Heusler ScAu₂Al | DFT-r2SCAN | cell volume per atom 18 A^3/atom
K₃Sc₃Zr₂O₁₀ in Cmcm | r²SCAN+rVV10 | cell volume per atom 15 A^3/atom
Ba2CuO4 in I4/mmm | DFT-r2SCAN | cell volume per atom 15 A^3/atom
NiTcO₃ in R-3 | r²SCAN+U | cell volume per atom 10 A^3/atom
Li₅ON in P6₃/mmc | DFT-r2SCAN | cell volume per atom 8 A^3/atom
Li₄MgSe₃ in Imm2 | DFT-HSE06 | cell volume per atom 20 A^3/atom
Ca₂AuSb in Fm-3m | DFT-r2SCAN | cell volume per atom 26 A^3/atom
NiMnBr₄ in P2₁2₁2 | r²SCAN+U+rVV10 | cell volume per atom 24 A^3/atom